First-principles data

Task: estimate the DFT-r2SCAN result for Nb3NaB8 in Fmmm, #69.
Answer: volumetric mass density 5.77 g/cm3, cohesive energy 6.40 eV atom⁻¹ and total DOS at the Fermi energy 0.14 per eV per atom

Q: What does DFT-r2SCAN give for WHf2B2 in P4/mbm, #127?
A: The V/N is 13.3 Å^3/atom.